First-principles data

When W2MoS5Se (Cm) is calculated with rev-vdW-DF2 (remark: doubtful: it includes the strain energy of another functional's geometry), the E_f is -0.9 eV/atom.